Computed values

Calculations on Au₂S₂Se₂SiZn (space group C2, No. 5) (lattice fixed to that of Ag₂ZnSiSe₂S₂) with DFT-r2SCAN yield a mean long-wavelength refractive index of 2.782.

With DFT-PBEsol, we obtain for Ba₄Cl₃I₂Sb (space group Cm, No. 8) (remark: doubtful) a mean long-wavelength refractive index of 2.060.

Calculations on magnesium metavanadate (space group C2/m, No. 12) (-2.4% uniaxial strain parallel to [100]) with DFT-r2SCAN yield a mean long-wavelength refractive index of 1.990.

With DFT-r2SCAN, we obtain for AgAlSe₄Sn (space group I4̄, No. 82) a mean long-wavelength refractive index of 2.631.

With DFT-PBEsol, we obtain for S₂Sr₃Te (space group P3̄m1, No. 164) a mean long-wavelength refractive index of 2.339 and a linear birefringence (e-ray index minus o-ray index) of -0.035.

With DFT-PBEsol, we obtain for tristrontium aluminate (space group I4/mmm, No. 139) a mean long-wavelength refractive index of 1.932 and a linear birefringence (e-ray index minus o-ray index) of 0.018. As measured, Sr3Al2O6 (phase not stated) has a refractive index of 1.728 (at 589 nm).

Calculations on ClPSr₂ (space group R3̄m, No. 166) with DFT-PBEsol yield a mean long-wavelength refractive index of 2.364.

Calculations on Al₂InN₆Sc₃ (space group P3̄m1, No. 164) with DFT-PBEsol yield a mean long-wavelength refractive index of 2.892.

With DFT-PBEsol, we obtain for ClIN₂Sr₄ (space group R3̄m, No. 166) a mean long-wavelength refractive index of 2.302.

Calculations on AlB₄N₅ (space group I4̄, No. 82) with DFT-PBEsol yield a mean long-wavelength refractive index of 2.176 and a linear birefringence (e-ray index minus o-ray index) of 0.003.

With DFT-PBEsol, we obtain for scandium oxysulphide (space group P3̄m1, No. 164) a mean long-wavelength refractive index of 2.543 and a linear birefringence (e-ray index minus o-ray index) of -0.030.

Calculations on K2CaMgP2 (space group P-4m2) with DFT-PBEsol yield a mean long-wavelength refractive index of 2.433.